Cu on Cd's site in β-CdP2 [P43212] was studied in the study of a defect (r²SCAN, along one configuration coordinate), where its full width at half maximum of the defect emission at 300 K equals 0.13 eV.